| Compound | Symmetry | Method | Volume [Å³ per atom] |
|---|---|---|---|
| Zr3In4 | P4/mbm, tetragonal | DFT (r2SCAN) | 23.8 |